Calculated properties

defective BaZrO3 in the perovskite structure with 1 O vacancy and 2 Zr-site Y per 8 f.u., minimum-energy configuration among those tried, full stress relaxation, space group 25, pseudocubic axes a ≤ b ≤ c
functional: GGA-PBEsol
remark: not checked against measurements; includes local shifts around the defects
site-averaged Zr polar displacement δa: 0.000 Å
mean Zr polar displacement ⟨ub⟩: 0.027 Å
average c-axis polar displacement of zirconium atoms: 0.000 Å

amorphous phase of In-Ga-Zn-O with 2:3:1 cation stoichiometry, O atom (bonded to 3 Ga; 3.84 Å from the defect) at interstitial H (charge -1; as a hydroxyl; nearest metals Ga at 2.3 Å, Ga at 2.3 Å, Ga at 2.7 Å, In at 2.8 Å and In at 2.9 Å)
functional: HSE06 on r2SCAN geometries
remark: such values missed their lab check; a learned potential made the glass; metals trap two of the electrons, and in HSE06 such forms are almost never as stable as charge +1
¹⁷O quadrupolar coupling constant C_Q: 5.85 MHz